{"formula": "an adlayer of NO on Si-terminated NiSi2(111)", "case": "1.15 nm² cell", "xc": "RPBE//rev-vdW-DF2", "remark": "not checked against measurements; the surface itself rearranges", "adsorption energy per adsorbate averaged over the adlayer, 0.9 per square nanometre, negative if bound [eV]": -0.96, "adsorption energy per adsorbate averaged over the adlayer, 10.4 per square nanometre, negative if bound [eV]": -1.12, "adsorption energy per adsorbate averaged over the adlayer, 13.0 per square nanometre, negative if bound [eV]": -0.78}
{"formula": "adlayer of iPr-dad on Co(0001)", "case": "1.33 nm² cell, iPr-dad: 1,4-diisopropyl-1,4-diazabutadiene", "xc": "RPBE//rev-vdW-DF2", "remark": "not checked against measurements", "adsorption energy per adsorbate averaged over the adlayer, 0.8 per square nanometre, negative if bound [eV]": 0.00, "adsorption energy per adsorbate averaged over the adlayer, 1.5 per square nanometre, negative if bound [eV]": 0.29, "adsorption energy per adsorbate averaged over the adlayer, 2.3 per square nanometre, negative if bound [eV]": 1.33}
{"formula": "1,5-cyclooctadiene (cod) adlayer on Pt(111)", "case": "1.69 nm² cell, cod: 1,5-cyclooctadiene", "xc": "r2SCAN+rVV10//rev-vdW-DF2", "remark": "not checked against measurements; lies above a mixture of thinner and denser layers in rev-vdW-DF2", "adsorption energy per adsorbate averaged over the adlayer, 2.4 per square nanometre, negative if bound [eV]": -2.29}
{"formula": "NO on RhAl(110) with mixed Al/Rh termination", "case": "1.01 nm² cell", "xc": "r2SCAN+rVV10//rev-vdW-DF2", "remark": "not checked against measurements; at best metastable in rev-vdW-DF2", "adsorption energy per adsorbate averaged over the adlayer, 15.8 per square nanometre, negative if bound [eV]": -1.04}
{"formula": "1,5-cyclooctadiene (cod) adlayer on Rh(111)", "case": "1.57 nm² cell, cod: 1,5-cyclooctadiene", "xc": "r2SCAN+rVV10//rev-vdW-DF2", "remark": "not checked against measurements; the slab's lower magnetic state isn't used", "adsorption energy per adsorbate averaged over the adlayer, 0.6 per square nanometre, negative if bound [eV]": -2.63, "adsorption energy per adsorbate averaged over the adlayer, 1.3 per square nanometre, negative if bound [eV]": -2.50, "adsorption energy per adsorbate averaged over the adlayer, 1.9 per square nanometre, negative if bound [eV]": -2.39, "adsorption energy per adsorbate averaged over the adlayer, 2.5 per square nanometre, negative if bound [eV]": -2.08, "adsorption energy per adsorbate averaged over the adlayer, 3.2 per square nanometre, negative if bound [eV]": -1.89}
{"formula": "NH3(ads) on δ-Ni2Si(100), Ni termination, axes chosen so that b < a < c", "case": "1.05 nm² cell", "xc": "r2SCAN+rVV10//rev-vdW-DF2", "remark": "not checked against measurements", "adsorption energy per adsorbate averaged over the adlayer, 1.0 per square nanometre, negative if bound [eV]": -1.37, "adsorption energy per adsorbate averaged over the adlayer, 1.9 per square nanometre, negative if bound [eV]": -1.30, "adsorption energy per adsorbate averaged over the adlayer, 2.9 per square nanometre, negative if bound [eV]": -1.19, "adsorption energy per adsorbate averaged over the adlayer, 3.8 per square nanometre, negative if bound [eV]": -1.09, "adsorption energy per adsorbate averaged over the adlayer, 4.8 per square nanometre, negative if bound [eV]": -0.93, "adsorption energy per adsorbate averaged over the adlayer, 5.7 per square nanometre, negative if bound [eV]": -0.83}
{"formula": "adsorption layer of NH3 on the (021) facet of TiSi2 (C49 phase, silicon termination, cell edges a < c < b)", "case": "1.36 nm² cell", "xc": "r2SCAN+rVV10//rev-vdW-DF2", "remark": "not checked against measurements", "adsorption energy per adsorbate averaged over the adlayer, 0.7 per square nanometre, negative if bound [eV]": -0.81, "adsorption energy per adsorbate averaged over the adlayer, 3.7 per square nanometre, negative if bound [eV]": -0.58, "adsorption energy per adsorbate averaged over the adlayer, 5.9 per square nanometre, negative if bound [eV]": -0.35}
{"formula": "PF3 on NiAl(110) with mixed Al/Ni termination", "case": "0.94 nm² cell", "xc": "optB88-vdW//rev-vdW-DF2", "remark": "not checked against measurements; the surface itself rearranges; a forced packing, past saturation", "adsorption energy per adsorbate averaged over the adlayer, 6.4 per square nanometre, negative if bound [eV]": -0.48}
{"formula": "an adlayer of NO on Al-terminated Al3Ti(110)", "case": "1.4 nm² cell", "xc": "rev-vdW-DF2", "remark": "not checked against measurements; the surface itself rearranges", "adsorption energy per adsorbate averaged over the adlayer, 4.3 per square nanometre, negative if bound [eV]": -2.93}
{"formula": "an adlayer of CO on Mo/N-terminated β-Mo2N(001)", "case": "1.08 nm² cell", "xc": "optB88-vdW//rev-vdW-DF2", "remark": "not checked against measurements", "adsorption energy per adsorbate averaged over the adlayer, 13.0 per square nanometre, negative if bound [eV]": -1.28}
{"formula": "ethylbenzene-covered Ru(10-11)", "case": "1.59 nm² cell, PhEt: ethylbenzene", "xc": "rev-vdW-DF2", "remark": "not checked against measurements; at best metastable in rev-vdW-DF2; a forced packing, past saturation", "adsorption energy per adsorbate averaged over the adlayer, 3.2 per square nanometre, negative if bound [eV]": -1.43}
{"formula": "CO on Ir(111)", "case": "1.03 nm² cell", "xc": "optB88-vdW//rev-vdW-DF2", "adsorption energy per adsorbate averaged over the adlayer, 1.0 per square nanometre, negative if bound [eV]": -2.13, "adsorption energy per adsorbate averaged over the adlayer, 3.9 per square nanometre, negative if bound [eV]": -2.13, "adsorption energy per adsorbate averaged over the adlayer, 5.8 per square nanometre, negative if bound [eV]": -2.07, "adsorption energy per adsorbate averaged over the adlayer, 7.8 per square nanometre, negative if bound [eV]": -2.00, "adsorption energy per adsorbate averaged over the adlayer, 9.7 per square nanometre, negative if bound [eV]": -1.90, "adsorption energy per adsorbate averaged over the adlayer, 11.6 per square nanometre, negative if bound [eV]": -1.76}
{"formula": "an adlayer of CO on Al-terminated Al3Ta(110)", "case": "1.4 nm² cell", "xc": "r2SCAN+rVV10//rev-vdW-DF2", "remark": "not checked against measurements", "adsorption energy per adsorbate averaged over the adlayer, 12.9 per square nanometre, negative if bound [eV]": -0.72}
{"formula": "CO adlayer on the Si-terminated MoSi2(112) surface (tetragonal phase)", "case": "1.24 nm² cell", "xc": "r2SCAN+rVV10//rev-vdW-DF2", "remark": "not checked against measurements; the surface itself rearranges; lies above a mixture of thinner and denser layers in rev-vdW-DF2", "adsorption energy per adsorbate averaged over the adlayer, 3.2 per square nanometre, negative if bound [eV]": -0.67, "adsorption energy per adsorbate averaged over the adlayer, 4.8 per square nanometre, negative if bound [eV]": -0.67}
{"formula": "an adlayer of P(CH3)3 on Cu(111)", "case": "0.9 nm² cell", "xc": "r2SCAN+rVV10//rev-vdW-DF2", "adsorption energy per adsorbate averaged over the adlayer, 1.1 per square nanometre, negative if bound [eV]": -1.77, "adsorption energy per adsorbate averaged over the adlayer, 2.2 per square nanometre, negative if bound [eV]": -1.60, "adsorption energy per adsorbate averaged over the adlayer, 3.3 per square nanometre, negative if bound [eV]": -1.36}
{"formula": "an adlayer of C6H6 on W(110)", "case": "1.78 nm² cell", "xc": "rev-vdW-DF2", "remark": "not checked against measurements", "adsorption energy per adsorbate averaged over the adlayer, 0.6 per square nanometre, negative if bound [eV]": -2.60, "adsorption energy per adsorbate averaged over the adlayer, 1.1 per square nanometre, negative if bound [eV]": -2.56, "adsorption energy per adsorbate averaged over the adlayer, 1.7 per square nanometre, negative if bound [eV]": -2.50, "adsorption energy per adsorbate averaged over the adlayer, 2.2 per square nanometre, negative if bound [eV]": -2.45, "adsorption energy per adsorbate averaged over the adlayer, 2.8 per square nanometre, negative if bound [eV]": -1.95}
{"formula": "NO adlayer on Si-terminated CoSi2(111)", "case": "1.12 nm² cell", "xc": "r2SCAN+rVV10//rev-vdW-DF2", "remark": "not checked against measurements; the surface itself rearranges; lies above a mixture of thinner and denser layers in rev-vdW-DF2", "adsorption energy per adsorbate averaged over the adlayer, 3.6 per square nanometre, negative if bound [eV]": -1.89, "adsorption energy per adsorbate averaged over the adlayer, 5.4 per square nanometre, negative if bound [eV]": -1.88}
{"formula": "an adlayer of CO on N/Ti-terminated TiN(100)", "case": "1.07 nm² cell", "xc": "optB88-vdW//rev-vdW-DF2", "remark": "not checked against measurements; at best metastable in rev-vdW-DF2; a forced packing, past saturation", "adsorption energy per adsorbate averaged over the adlayer, 15.8 per square nanometre, negative if bound [eV]": -0.07}
{"formula": "layer of adsorbed NO on the Si-terminated IrSi(011) slab (axes labelled so that b < a < c)", "case": "1.57 nm² cell", "xc": "optB88-vdW//rev-vdW-DF2", "remark": "not checked against measurements", "adsorption energy per adsorbate averaged over the adlayer, 0.6 per square nanometre, negative if bound [eV]": -1.49, "adsorption energy per adsorbate averaged over the adlayer, 2.5 per square nanometre, negative if bound [eV]": -1.63, "adsorption energy per adsorbate averaged over the adlayer, 3.8 per square nanometre, negative if bound [eV]": -1.66}
{"formula": "C2H4 adlayer on Si-terminated MnP-type RhSi(011) (b < a < c)", "case": "1.58 nm² cell", "xc": "rev-vdW-DF2", "remark": "not checked against measurements", "adsorption energy per adsorbate averaged over the adlayer, 0.6 per square nanometre, negative if bound [eV]": -1.03, "adsorption energy per adsorbate averaged over the adlayer, 4.4 per square nanometre, negative if bound [eV]": -1.04, "adsorption energy per adsorbate averaged over the adlayer, 5.1 per square nanometre, negative if bound [eV]": -1.06}
{"formula": "an adlayer of NH3 on Si-terminated TiSi(210) (axes b < c < a)", "case": "0.97 nm² cell", "xc": "RPBE//rev-vdW-DF2", "remark": "not checked against measurements", "adsorption energy per adsorbate averaged over the adlayer, 1.0 per square nanometre, negative if bound [eV]": -0.77, "adsorption energy per adsorbate averaged over the adlayer, 2.1 per square nanometre, negative if bound [eV]": -0.69, "adsorption energy per adsorbate averaged over the adlayer, 3.1 per square nanometre, negative if bound [eV]": -0.62, "adsorption energy per adsorbate averaged over the adlayer, 4.1 per square nanometre, negative if bound [eV]": -0.56, "adsorption energy per adsorbate averaged over the adlayer, 5.1 per square nanometre, negative if bound [eV]": -0.35, "adsorption energy per adsorbate averaged over the adlayer, 6.2 per square nanometre, negative if bound [eV]": -0.21}
{"formula": "adlayer of dmbd on Al-terminated RuAl(100)", "case": "1.61 nm² cell, dmbd: 2,3-dimethylbutadiene", "xc": "optB88-vdW//rev-vdW-DF2", "remark": "not checked against measurements; at best metastable in rev-vdW-DF2; a forced packing, past saturation", "adsorption energy per adsorbate averaged over the adlayer, 5.0 per square nanometre, negative if bound [eV]": 0.47}
{"formula": "adlayer of chd on Ru/Si-terminated CsCl-type RuSi(110)", "case": "0.97 nm² cell, chd: 1,3-cyclohexadiene", "xc": "rev-vdW-DF2", "remark": "not checked against measurements; a forced packing, past saturation", "adsorption energy per adsorbate averaged over the adlayer, 4.1 per square nanometre, negative if bound [eV]": -0.33}
{"formula": "NO adlayer on the Si-terminated WSi2(112) surface (tetragonal phase)", "case": "1.24 nm² cell", "xc": "r2SCAN+rVV10//rev-vdW-DF2", "remark": "not checked against measurements; the surface itself rearranges", "adsorption energy per adsorbate averaged over the adlayer, 3.2 per square nanometre, negative if bound [eV]": -2.88, "adsorption energy per adsorbate averaged over the adlayer, 4.8 per square nanometre, negative if bound [eV]": -2.88}